Calculated properties

With DFT (PBEsol), we obtain for RhIn2 (P-62m) a lowest optical phonon at the zone centre (negative if imaginary) of 80.90 cm⁻¹.
Calculations on W (wolfram) (Pm-3n) with r²SCAN-L (remark: doubtful) yield a density of states within about 0.4 eV of the Fermi level of 0.387 states/eV per atom.